First-principles data

[r²SCAN+rVV10] glassy Si₀.₆₇P₀.₂Zr₀.₁₃O₂.₁ (remark: a learned potential made the glass): glass-limit thermal conductivity at 300 K from Cahill's formula = 1.0 W m⁻¹ K⁻¹, high-T Cahill-Watson-Pohl minimum thermal conductivity = 1.1 W m⁻¹ K⁻¹, P-wave velocity V_P = 5.51 km s⁻¹, transverse sound speed c_T = 3.21 km s⁻¹
[hybrid DFT (HSE06)] amorphous HfO2, interstitial C, mean over sites (remark: this method missed its lab check; a learned potential made the glass; only 3 of 6 sites gave a value): vertical defect level above E_v, charge state +2 to +1 = 5.11 eV, +2 → +1 charge transition level below the conduction band bottom, atoms fixed in the relaxed structure of charge state +2 = 0.57 eV